* SrAu2Zn2 in I4/mmm: DFT-r2SCAN shear modulus 15.9 GPa, elastic modulus 44.5 GPa, Poisson ratio 0.40, ρ 9.53 g/cm3, bulk modulus B 70.6 GPa, universal anisotropy index A^U 0.54